First-principles data

Compound	Space group	System	Method	Remark	Vertical absorption energy for exciting a valence band electron to the defect at charge +1 [eV]
monoclinic HfO2	P2_1/c, No. 14	N(i)-H(i) associate, μ_tot(q = +1) = 1 μB, μ_tot(q = 0) = 0 μB, q = +1 in a metastable atomic configuration	r2SCAN meta-GGA	one charge is never the lowest (negative U); the host also self-traps holes; such energies were too low in their lab check	2.27